First-principles data

Task: estimate the r²SCAN+rVV10 result for LiTl2AgTe2 [No. 115].
Answer: V/N 28.6 Å^3/atom